Q: What does r²SCAN with HSE06's shift give for melt-quenched amorphous 43.6BaO·21.2Al$_{2}$O$_{3}$·35.2HfO$_{2}$ (remark: a learned potential made the glass)?
A: The calculated Tauc-plot optical bandgap is 5.37 eV and the RI at 633 nm is 1.823.

Task: estimate the r²SCAN+rVV10 result for amorphous Sb34As13Se53 (remark: a learned potential made the glass).
Answer: ρ 5.137 g/cc, Young's modulus E 19.7 GPa, average atomic coordination 2.55, mean bond distance 2.610 Å and energy of formation ΔE$_{f}$ -0.133 eV atom⁻¹

Task: estimate the r²SCAN with HSE06's shift result for melt-quenched amorphous 47SnO$_{2}$·33ZnO·20WO$_{3}$ (remark: a learned potential made the glass).
Answer: calculated Tauc-plot optical bandgap 3.28 eV and RI at 633 nm 2.028

Task: estimate the r²SCAN+rVV10 result for melt-quenched amorphous 63HfO$_{2}$·30SiO$_{2}$·7TiO$_{2}$ (remark: a learned potential made the glass).
Answer: ρ 6.681 g/cc, Young's modulus E 108 GPa, avg. CN of cations 5.48, mean bond distance 1.987 Å and energy of formation ΔE$_{f}$ -3.43 eV atom⁻¹

Task: estimate the r²SCAN with HSE06's shift result for melt-quenched amorphous 77Nb$_{2}$O$_{5}$·23Ta$_{2}$O$_{5}$ (remark: a learned potential made the glass).
Answer: calculated Tauc-plot optical bandgap 4.18 eV

Task: estimate the r²SCAN result for melt-quenched amorphous 58SnO$_{2}$·30MgO·12ZnO (remark: a learned potential made the glass).
Answer: total dielectric constant (electronic + ionic) 13.6

Task: estimate the r²SCAN+rVV10 result for melt-quenched amorphous 27.9Al$_{2}$O$_{3}$·42.9SiO$_{2}$·15K$_{2}$O·14.3CaO (remark: a learned potential made the glass).
Answer: ρ 2.554 g/cc, Young's modulus E 67.6 GPa, avg. CN of cations 5.00, mean bond distance 2.165 Å and energy of formation ΔE$_{f}$ -3.04 eV atom⁻¹

Task: estimate the r²SCAN result for melt-quenched amorphous HfO$_{0.938}$N$_{0.708}$ (remark: a learned potential made the glass).
Answer: total dielectric constant (electronic + ionic) 23.2

Q: What does r²SCAN give for melt-quenched amorphous Si$_{33}$S$_{67}$ (remark: a learned potential made the glass)?
A: The total dielectric constant (electronic + ionic) is 4.64.

Q: What does r²SCAN give for melt-quenched amorphous Si$_{0.87}$Al$_{0.08}$B$_{0.05}$O$_{0.85}$N$_{0.724}$ (remark: a learned potential made the glass)?
A: The total dielectric constant (electronic + ionic) is 6.27.

Q: What does r²SCAN give for melt-quenched amorphous 65SnO$_{2}$·18ZnO·17HfO$_{2}$ (remark: a learned potential made the glass)?
A: The total dielectric constant (electronic + ionic) is 14.4.

Q: What does r²SCAN+rVV10 give for melt-quenched amorphous Si$_{0.74}$Al$_{0.26}$O$_{1.503}$N$_{0.245}$ (remark: a learned potential made the glass)?
A: The ρ is 2.444 g/cc, the Young's modulus E is 94.2 GPa, the avg. CN of cations is 4.06, the mean bond distance is 1.685 Å and the energy of formation ΔE$_{f}$ is -2.69 eV atom⁻¹.